Within DFT-r2SCAN, an O atom (bonded to 4 In; 3.21 Å from the defect) at interstitial H (charge +1; as a hydroxyl; nearest metals Ga at 2.4 Å, In at 2.6 Å, In at 2.6 Å, Zn at 2.7 Å and In at 2.8 Å) in amorphous InGaZnO_x (In/Ga/Zn molar ratio 3/1/2) (remark: such values missed their lab check; a learned potential made the glass) is found to have a C_Q (e²qQ/h) of ¹⁷O of 1.61 MHz and a η_Q of 0.89.
Within r2SCAN+rVV10//rev-vdW-DF2, CCO* on Ru(10-15) (remark: the same calculation in rev-vdW-DF2 missed its lab check) is found to have a ΔE_f (vs. CH4(g), H2O(g), H2(g)) of 2.31 eV.
Within r2SCAN on HSE06 geometries, a magnesium-on-gallium substitution in monoclinic gallium oxide (charge 0, spin 1/2, on the Ga site with 6 O at a mean 2.00 Å, about C1 symmetry, nucleus: O with 2 Ga at 1.92 to 2.09 Å and 1 Mg at 2.15 Å, with the most spin) (remark: in a test radical the isotropic part was over 25% off the all-electron value) is found to have a ¹⁷O Fermi contact term of -88.6 MHz and an electron–nuclear dipolar coupling constant T for ¹⁷O (A∥ = A_iso + 2T) of -108 MHz.
Within rev-vdW-DF2//r2SCAN+rVV10, the reaction [C5H7O2]* + WF6 → F* + [C5H7O2]WF5 at a full inhibitor layer of acetylacetone (enol) (bound by Hacac + NH2* → C5H7O2* + NH3; 3.4 per nm²) on amorphous Si3N4 with 4.3 NH2 and 4.3 NH per nm² (1.16 nm² cell) (remark: not checked against measurements; a higher saddle may lie on the way; an unconfirmed saddle; its edge-sharing tetrahedra may be unusually reactive; its electronic state is in doubt; one patch of a glass that a learned potential made; the slab has a lower form) is found to have an activation energy from the adsorbed state of 3.12 eV.
Within r2SCAN+rVV10, the reaction O-H* + MoO2Cl2 → O-MoO2Cl* + HCl on hydroxylated m-ZrO2(-111) surface (4.5 bridging OH/nm²) (1.33 nm² cell) (remark: not checked against measurements) is found to have a reaction energy with the products still adsorbed, referenced to the separated reactants of -2.63 eV, a ΔE_rxn (separated reactants → separated products) of -1.97 eV and a desorption energy of the gaseous by-product of 0.67 eV.
Within DFT-r2SCAN, a Ga atom (neighbours O at 1.79, 1.84, 1.88 and 1.90 Å; nearest metal Zn at 2.75 Å; 6.15 Å from the defect) at an O vacancy holding one H (charge 0; as H on metal; the missing O was bonded to 1 Ga and 3 Zn; nearest metals Ga at 1.8 Å, Zn at 1.9 Å, Zn at 2.2 Å, Zn at 2.7 Å and Zn at 3.3 Å) in amorphous InGaZnO_x (In/Ga/Zn molar ratio 1/3/6) (remark: not checked against measurements; a learned potential made the glass; this method's Ga and In couplings were 30 to 70% too small in two measured radicals; the isotropic part lacks core polarization; this form is never the stable one in HSE06) is found to have a Fermi contact term of the ⁶⁹Ga nucleus of 55.3 MHz, a ⁶⁹Ga hyperfine tensor principal component with the smallest absolute value of 52.3 MHz, a gallium-69 principal hyperfine parameter A of intermediate magnitude of 52.9 MHz and a largest-magnitude principal value of the ⁶⁹Ga hyperfine tensor of 60.7 MHz.
Hydrogen at an interstitial site in diamond cubic silicon (charge -1) was studied in DFT-r2SCAN, where its H–Si distance (8th to 10th nearest Si atoms) equals 2.91 Å and its radial spring constant between hydrogen and the 8th to 10th closest silicon atoms equals 0.1 eV/Å².
the gas-phase reaction BH2(NHtBu) → BH2(NH2) + Me2C=CH2 was studied in ωB97M(2)//PBE0-D3(BJ) (remark: not checked against measurements), where its ΔH_rxn at 298 K equals 70.5 kJ mol⁻¹.
Within B2GP-PLYP-D3(BJ)//ωB97X-D3(BJ), the gas-phase dissociative electron attachment e⁻ + Zn(OH)(acac) → Zn(OH) + acac⁻ (acac: acetylacetonato) (remark: not checked against measurements) is found to have a thermochemical threshold E_th(0 K) of 1.40 eV.
Within r2SCAN + transition-state theory with a kT/h prefactor, a C dangling bond (backed by three Si) near the interface of SiO2 on the polar faces of 4H-SiC (0.8 Å into the 4H-SiC from interface 2, the C face, (000-1), of 4H-SiC against SiO2, total charge 0, reaction: C-H + H2O → C-OH + H2) (remark: one path at one site in one model; the reactants have a lower arrangement; not checked against measurements) is found to have a common logarithm of the forward rate coefficient in s⁻¹, with zero-point correction, at 125 °C of -61.0 and a common logarithm of the forward rate coefficient in s⁻¹, with zero-point correction, at 400 °C of -30.6.
Within DFT-r2SCAN, interstitial N in zinc-blende GaAs (F-43m) (charge -1) (remark: rough, as an atom is too loosely held to be harmonic) is found to have a bond-stretching force constant k between N and its nearest As neighbor of 17.6 eV/Å², a bond-stretching force constant k between N and its nearest Ga neighbor of 14.9 eV/Å² and a N–Ga stretching force constant for the 2nd nearest Ga atom of 13.1 eV/Å².
Within ωB97M-V//ωB97X-D3(BJ), the GeHF + Cl⁺ dissociation channel of isolated GeHFCl⁺ (remark: not checked against measurements) is found to have a dissociation energy at 0 K of 7.00 eV.